Computed values

MACE-MPA-0 (machine-learned potential) predicts that Sn$_{3}$Ge$_{3}$N$_{8}$ (P$\bar{6}$, no. 174) has a shear modulus (Hill average) of 47.34 GPa, a Young's modulus (Hill average) of 125.6 GPa, an elastic constant C11 of 182.7 GPa, an elastic constant C12 of 95.07 GPa, an elastic constant C13 of 72.01 GPa and an elastic constant C33 of 247.5 GPa.
PET-MAD-S 1.6 (machine-learned potential) predicts that BiTaN$_{2}$S (P$\bar{6}$m2, no. 187) has a shear modulus (Hill average) of 25.24 GPa, a Young's modulus (Hill average) of 71.81 GPa, an elastic constant C11 of 202.7 GPa, an elastic constant C12 of 167.2 GPa, an elastic constant C13 of 116.4 GPa and an elastic constant C33 of 199.0 GPa.
MACE-MPA-0 (machine-learned potential) gives Li4H4SeSO10 (P1, #1) a shear modulus (Hill average) of 17.77 GPa, a Young's modulus (Hill average) of 45.01 GPa, a highest zone-centre vibration of the computed cell of 3538 cm⁻¹, an energy of mixing from Li2H2SeO5 and Li2H2SO5 in the P21 structure of 0.552 meV/atom, a Poisson's ratio (Hill average) of 0.267 and a longitudinal speed of sound in a polycrystal of 5.066 km/s.
PET-OMAD-S (machine-learned potential) gives InAlAsBi (R3m) a shear modulus (Hill average) of 20.86 GPa, a Young's modulus (Hill average) of 54.46 GPa, an elastic constant C11 of 79.56 GPa, an elastic constant C12 of 32.94 GPa, an elastic constant C13 of 27.87 GPa and an elastic constant C33 of 83.67 GPa.
r2SCAN gives AlInGa4P3As3 (P1) a shear modulus (Hill average) of 46.97 GPa, a Young's modulus (Hill average) of 117.0 GPa, a highest zone-centre vibration of the computed cell of 398.8 cm⁻¹, an energy of mixing from In2Ga4P3As3 and Al2Ga4P3As3 in the P1 structure of 9.682 meV/atom, a Poisson's ratio (Hill average) of 0.246 and a Vickers hardness (empirical estimate) of 7.093 GPa.
LDA predicts that NaAlSSe (R3m, no. 160) has a shear modulus (Hill average) of 39.75 GPa, a Young's modulus (Hill average) of 98.05 GPa, an elastic constant C11 of 135.2 GPa, an elastic constant C12 of 40.54 GPa and an elastic constant C13 of 27.76 GPa.
PBEsol predicts that In$_{2}$Ga$_{2}$As$_{3}$Sb (R3m, no. 160) has a shear modulus (Hill average) of 29.21 GPa, a Young's modulus (Hill average) of 74.79 GPa, an elastic constant C11 of 99.85 GPa, an elastic constant C12 of 37.77 GPa, an elastic constant C13 of 30.87 GPa and an elastic constant C33 of 112.5 GPa.
SevenNet-0+D3(BJ) (machine-learned potential) predicts that In3GaSe2S2 (P3m1) has a shear modulus (Hill average) of 14.62 GPa, a Young's modulus (Hill average) of 38.43 GPa, an elastic constant C11 of 75.18 GPa, an elastic constant C12 of 31.90 GPa, an elastic constant C13 of 13.41 GPa and an elastic constant C33 of 52.70 GPa.
PET-OMat-S (machine-learned potential) gives Lu$_{2}$FeNi$_{3}$B$_{4}$C$_{2}$ (C222, no. 21) a shear modulus (Hill average) of 63.26 GPa, a Young's modulus (Hill average) of 170.7 GPa, a highest zone-centre vibration of the computed cell of 1255 cm⁻¹, an energy of mixing from LuNi2B2C and LuFe2B2C in the I4/mmm structure of 0.208 meV/atom, a Poisson's ratio (Hill average) of 0.349 and a longitudinal speed of sound in a polycrystal of 5.670 km/s.
SevenNet-l3i5 (machine-learned potential) predicts that MgCdZn$_{2}$O$_{4}$ (Amm2, no. 38) has a shear modulus (Hill average) of 27.46 GPa and a Young's modulus (Hill average) of 75.66 GPa.
MACE-MPA-0 (machine-learned potential) predicts that Co$_{2}$PdNi$_{2}$ (I4mm, no. 107) has a shear modulus (Hill average) of 99.20 GPa, a Young's modulus (Hill average) of 255.4 GPa, an elastic constant C11 of 349.6 GPa, an elastic constant C12 of 94.83 GPa, an elastic constant C13 of 156.1 GPa and an elastic constant C33 of 287.6 GPa.
PET-OMAD-S (machine-learned potential) predicts that ScVSi$_{2}$ (Pmn2$_{1}$, no. 31) has a shear modulus (Hill average) of 84.43 GPa and a Young's modulus (Hill average) of 209.4 GPa.
MACE-MPA-0 (machine-learned potential) predicts that Cd$_{2}$Mg$_{5}$Hg$_{3}$S$_{8}$TeSe (Pm, no. 6) has a shear modulus (Hill average) of 15.58 GPa, a Young's modulus (Hill average) of 42.02 GPa, a highest zone-centre vibration of the computed cell of 344.6 cm⁻¹ and an energy of mixing from Cd2Hg8S8TeSe and Cd2Mg8S8TeSe in the Pm structure of 8.691 meV/atom.
SevenNet-l3i5 (machine-learned potential) gives VTaC2 (P4/mmm) a shear modulus (Hill average) of 152.2 GPa, a Young's modulus (Hill average) of 393.8 GPa, an elastic constant C11 of 510.7 GPa, an elastic constant C12 of 256.8 GPa, an elastic constant C13 of 161.3 GPa and an elastic constant C33 of 691.0 GPa.
MACE-MPA-0 (machine-learned potential) gives Cd2In3AlO8 (R-3m) a shear modulus (Hill average) of 49.40 GPa, a Young's modulus (Hill average) of 131.8 GPa, an elastic constant C11 of 215.0 GPa, an elastic constant C12 of 106.2 GPa, an elastic constant C13 of 84.02 GPa and an elastic constant C33 of 217.4 GPa.
PET-MAD-S 1.6 (machine-learned potential) predicts that Ta3NbC4 (Pm-3m) has a shear modulus (Hill average) of 138.1 GPa, a Young's modulus (Hill average) of 350.3 GPa, a highest zone-centre vibration of the computed cell of 526.6 cm⁻¹ and an energy of mixing from TaC and NbC in the Fm-3m structure of -6.485 meV/atom.
MEAM (force field) predicts that PdNi$_{2}$ (P$\bar{3}$m1, no. 164) has a shear modulus (Hill average) of 72.11 GPa, a Young's modulus (Hill average) of 191.7 GPa, an elastic constant C11 of 308.6 GPa, an elastic constant C12 of 142.2 GPa, an elastic constant C13 of 118.2 GPa and an elastic constant C33 of 311.1 GPa.
rigid-ion Morse (force field) gives BaSrZrSnO$_{6}$ (F$\bar{4}$3m, no. 216) a shear modulus (Hill average) of 95.70 GPa, a Young's modulus (Hill average) of 240.8 GPa, a Poisson's ratio (Hill average) of 0.258, a longitudinal speed of sound in a polycrystal of 6.866 km/s, a transverse speed of sound in a polycrystal of 3.921 km/s and an elastic Debye temperature of 536.2 K.
PET-OMat-S+D3(BJ) (machine-learned potential) gives Li$_{3}$PSeS$_{3}$ (Cm, no. 8) a shear modulus (Hill average) of 13.01 GPa, a Young's modulus (Hill average) of 34.93 GPa, a highest zone-centre vibration of the computed cell of 528.8 cm⁻¹ and an energy of mixing from Li3PS4 and Li3PSe4 in the I-42m structure of 2.138 meV/atom.
PET-OMat-S (machine-learned potential) gives MnZrO$_{3}$ (R3c, no. 161) (remark: not the ground state) a shear modulus (Hill average) of 64.98 GPa, a Young's modulus (Hill average) of 171.6 GPa, an elastic constant C11 of 260.9 GPa, an elastic constant C12 of 134.9 GPa, an elastic constant C13 of 109.5 GPa and an elastic constant C33 of 218.1 GPa.
SevenNet-0+D3(BJ) (machine-learned potential) gives MgSn$_{3}$O$_{4}$ (I4mm, no. 107) a shear modulus (Hill average) of 12.31 GPa, a Young's modulus (Hill average) of 31.84 GPa, an elastic constant C11 of 135.0 GPa, an elastic constant C12 of 3.56 GPa, an elastic constant C13 of 1.07 GPa and an elastic constant C33 of 22.71 GPa.
SevenNet-0 (machine-learned potential) gives Si3Ge3N8 (C2) a shear modulus (Hill average) of 114.2 GPa, a Young's modulus (Hill average) of 292.2 GPa, a highest zone-centre vibration of the computed cell of 894.8 cm⁻¹, an energy of mixing from Si3N4 and Ge3N4 in the I-43d structure of 4.423 meV/atom, a Poisson's ratio (Hill average) of 0.279 and a Vickers hardness (empirical estimate) of 17.25 GPa.
PET-OMat-S (machine-learned potential) predicts that Co$_{3}$NiSi$_{8}$ (Pm$\bar{3}$m, no. 221) has a shear modulus (Hill average) of 59.77 GPa, a Young's modulus (Hill average) of 159.5 GPa and an energy of mixing from NiSi2 and CoSi2 in the Fm-3m structure of -24.18 meV/atom.
PET-OMat-S (machine-learned potential) gives CdZn3Se2STe (Cmm2) a shear modulus (Hill average) of 23.26 GPa, a Young's modulus (Hill average) of 60.61 GPa, a highest zone-centre vibration of the computed cell of 276.9 cm⁻¹ and an energy of mixing from CdZn3Se3Te and CdZn3S3Te in the Pmm2 structure of 1.991 meV/atom.